1. 6-atom Cu cluster on TiN(111), with a full layer of O in the places of the next N, and H on one O in three, no reaction with the surface: PBEsol (remark: the same calculation in r2SCAN+rVV10 missed its lab check; rests on an intact structure that is metastable against reacting with the surface; an idealized termination; the flat form isn't level) energy of the heaped or upright form less the flat-lying form -0.60 eV
2. Pd_4 supported on single-layer h-BN, no reaction with the surface: PBEsol (remark: the same calculation in r2SCAN+rVV10 missed its lab check) energy of the heaped or upright form less the flat-lying form -1.49 eV
3. indium cluster (n = 4) on a bare AlN(10-10) substrate, no reaction with the surface: PBEsol (remark: the same calculation in r2SCAN+rVV10 missed its lab check) energy of the heaped or upright form less the flat-lying form 0.71 eV
4. a 2-atom Ir cluster on α-cristobalite SiO2(101) with 2.4 OSiMe3 and 2.4 OH per nm², unreacted with the surface: rev-vdW-DF2 (remark: the same calculation in r2SCAN+rVV10 missed its lab check; may include a change of the surface itself; an atom lies within the surface; rests on an intact structure that is metastable against reacting with the surface) energy of the heaped or upright form less the flat-lying form -0.06 eV